Computed values

YGaAlN3 [Cm], Cm order with 29% unlike pairs by DFT-r2SCAN (remark: doubtful: it includes the strain energy of another functional's geometry) => E_rel (reference: Cm ordering, 57% unlike pairs) -0.046 meV atom⁻¹